DFT results

wurtzite aluminum nitride (P6₃mc), chromium substituting for aluminum, charge +2, spin 1/2, about Cs symmetry, nucleus: N with 1 Cr at 1.79 Å and 3 Al at 1.97 to 2.03 Å, 1.79 Å from the atom with the most spin / HSE / ¹⁴N HFC principal value A_ii (lowest in magnitude): -0.50 MHz / intermediate-magnitude principal value of the ¹⁴N hyperfine tensor: -6.72 MHz / ¹⁴N HFC tensor principal value of greatest magnitude: -7.99 MHz / core contribution to A_iso(¹⁴N): 2.33 MHz